First-principles data

Compound, Symmetry, System, Theory, Result
body-centered tetragonal indium(100), -, thickness t = 11.5 Å, r2SCAN, DOS within ~0.2 eV of E_F 0.513 states/eV per atom
titanium monosilicide (TiSi), Cmmm, "(010) slab, thickness t = 8.2 Å", PBEsol, work function φ 3.67 eV
Ge3 N8 Si3, Pm, "O_N center (site 7 of 8), 1 in every 16 substituted", r2SCAN, substitution energy E_sub 1.02 eV
Li2AgIn, F-43m, "neutral Ag vacancy, 32-atom cell", revTPSS, DOS within ~0.4 eV of E_F 0.335 states/eV per atom